First-principles data

compound	space group	system	functional	remark	result
Cu2BeSiTe4	Pc	H interstitial (H_i)	r2SCAN, against HSE06's band edges	-	donor level below the CBM 0.96 eV; distance of the deepest charge transition level from the closer band edge 0.35 eV; energy of the defect's acceptor level (E_VBM = 0) 0.35 eV; formation energy of interstitial H⁺ with the Fermi level at the valence band maximum 1.46 eV
YAlO3 perovskite	-	Li interstitial (Li_i)	r2SCAN, against HSE06's band edges	-	donor level below the CBM 1.19 eV; distance of the deepest charge transition level from the closer band edge 1.19 eV
K3Er2(PO4)3	C2/c	H interstitial (H_i)	r2SCAN, against HSE06's band edges	4f levels left out	donor level below the CBM 2.82 eV; energy of the defect's acceptor level (E_VBM = 0) 4.09 eV; distance of the deepest charge transition level from the closer band edge 2.82 eV; formation energy of H_i⁺ at the VBM relative to H2 gas -1.92 eV
HgZn3S4 (mercury zinc sulfide)	I-42m	P on the S site (P_S)	r2SCAN+rVV10, against HSE06's band edges	-	donor level below the CBM 1.87 eV; energy of the defect's acceptor level (E_VBM = 0) 0.69 eV; distance of the deepest charge transition level from the closer band edge 0.69 eV; acceptor PL peak energy 1.44 eV; classical barrier for nonradiative carrier capture 1.81 eV
ReSeS	P-1	H interstitial (H_i)	r2SCAN+rVV10, against HSE06's band edges	-	donor level below the CBM 0.50 eV; energy of the defect's acceptor level (E_VBM = 0) 1.19 eV; distance of the deepest charge transition level from the closer band edge 0.50 eV; formation energy of interstitial H⁺ with the Fermi level at the valence band maximum 1.12 eV
Be4Si4SbAs7	P1	H interstitial (H_i)	r2SCAN, against HSE06's band edges	-	donor level below the CBM 0.87 eV; energy of the defect's acceptor level (E_VBM = 0) 0.42 eV; distance of the deepest charge transition level from the closer band edge 0.42 eV; formation energy of interstitial H⁺ with the Fermi level at the valence band maximum 1.54 eV
Zn2SbI	I-42d	Li on the Zn site (Li_Zn)	r2SCAN+rVV10, against HSE06's band edges	-	donor level below the CBM 1.46 eV; energy of the defect's acceptor level (E_VBM = 0) 0.68 eV; distance of the deepest charge transition level from the closer band edge 0.68 eV
wurtzite GaAs	P6_3mc	H interstitial (H_i)	r2SCAN, against HSE06's band edges	-	donor level below the CBM 0.68 eV; energy of the defect's acceptor level (E_VBM = 0) 0.66 eV; distance of the deepest charge transition level from the closer band edge 0.66 eV; formation energy of interstitial H⁺ with the Fermi level at the valence band maximum 1.60 eV
orthorhombic ZnSiN2	Pna2_1	native Zn interstitial (Zn_i)	r2SCAN, against HSE06's band edges	-	donor level below the CBM 1.03 eV; distance of the deepest charge transition level from the closer band edge 1.24 eV
Ag2ZnSiO4	Pc	N on the O site (N_O)	r2SCAN, against HSE06's band edges	-	donor level below the CBM 1.42 eV; distance of the deepest charge transition level from the closer band edge 0.81 eV; EA − EV of the dopant 1.90 eV
SiAs2	Pnma	H interstitial (H_i)	r2SCAN+rVV10, against HSE06's band edges	-	donor level below the CBM 0.74 eV; energy of the defect's acceptor level (E_VBM = 0) 1.03 eV; distance of the deepest charge transition level from the closer band edge 0.74 eV; formation energy of interstitial H⁺ with the Fermi level at the valence band maximum 0.65 eV
β-HfB2O5	-	Na interstitial (Na_i)	r2SCAN, against HSE06's band edges	-	donor level below the CBM 0.92 eV; distance of the deepest charge transition level from the closer band edge 0.92 eV